DFT results

compound & space group & case & theory & remark & result \\
\hline
cubic Au1 Mn2 Pd1 & Fm-3m & - & PET-OMat-S (machine-learned potential) & not the ground state & lowest zone-centre optic mode frequency (negative when imaginary) 81.40 cm-1 \\
GeSi3 & P-4m2 & +3.6% biaxial strain in the (100) plane & DFT (PBE) & - & lowest zone-centre optic mode frequency (negative when imaginary) 131.1 cm-1 \\
trigonal Al1 B1 N1 P1 & P3m1 & cell parameters taken from GaBNP & DFT (PBEsol) & - & lowest zone-centre optic mode frequency (negative when imaginary) 181.0 cm-1 \\
B2 ruthenium aluminide & Pm-3m & +2.4% equibiaxial strain in (001), other strain components zero & DFT (PBEsol) & - & lowest zone-centre optic mode frequency (negative when imaginary) 290.4 cm-1 \\
monoclinic Ge3 Pb3 Sn2 & Pm & - & SevenNet-0 (machine-learned potential) & - & lowest zone-centre optic mode frequency (negative when imaginary) 25.13 cm-1 \\
tetragonal ordered InP$_{0.5}$As$_{0.5}$ & P-4m2 & pressure: 0.5 GPa & PET-OMAD-S (machine-learned potential) & - & lowest zone-centre optic mode frequency (negative when imaginary) 56.86 cm-1 \\
rhombohedral cadmium chloride & R-3m & uniaxial [1-100] strain of +1.5%, laterally clamped & PET-OMat-S+D3(BJ) (machine-learned potential) & - & lowest zone-centre optic mode frequency (negative when imaginary) 121.8 cm-1 \\
cubic Ba2 O6 Sn1 Ti1 & Fm-3m & - & DFT (PBE) & - & lowest zone-centre optic mode frequency (negative when imaginary) 115.2 cm-1; mean high-frequency relative permittivity 5.334; static refractive index n(0) averaged over directions 2.309; optical birefringence (extraordinary minus ordinary) 0.000 \\